substrate-free ZrO₂ film with a thickness of 6 cation layers, cut parallel to the (001) plane of the polar Pca21 crystal, polar axis c, 1×2 cell, 2 OH⁻ on the positive face and 2 H⁺ on the negative face, doped with 1 Y for Zr plus 1 interstitial H per 53 Å² cell, dopants in the outermost cation layer at the positive face
functional: r²SCAN+rVV10
remark: not checked against measurements; includes a lasting rearrangement of the host
dopant-induced mean bond-vector change of cation layer 1 (layers counted from the polarization's positive face): 0.21 Å
dopant-induced mean bond-vector change of cation layer 2 (layers counted from the polarization's positive face): 0.10 Å
dopant-induced mean bond-vector change of cation layer 3 (layers counted from the polarization's positive face): 0.04 Å
dopant-induced mean bond-vector change of cation layer 4 (layers counted from the polarization's positive face): 0.01 Å
dopant-induced mean bond-vector change of cation layer 5 (layers counted from the polarization's positive face): 0.01 Å
dopant-induced mean bond-vector change of cation layer 6 (layers counted from the polarization's positive face): 0.00 Å